DFT results

Calculations on an O atom (bonded to 2 In and 2 Zn; 2.89 Å from the defect) at interstitial H (charge +1; as a hydroxyl; nearest metals Ga at 2.5 Å, Ga at 2.6 Å, Ga at 2.7 Å, In at 2.8 Å and Zn at 2.8 Å) in a-InGaZnO4 cooled at a rate of 270 × 10¹² K/s with HSE06 on r2SCAN geometries (remark: such values missed their lab check; a learned potential made the glass; the sign means little, as η is near 1) yield a C_Q(¹⁷O) of -2.92 MHz.